compound	space group	functional	magnetic anisotropy constant K [MJ/m³]	anisotropy energy E_ani [meV per magnetic atom]
ZrMnNiSi2	I-4m2	r2SCAN+SOC	0.17	0.074
hexagonal Hf6MnSn2	No. 189	r2SCAN+SOC	0.56	0.66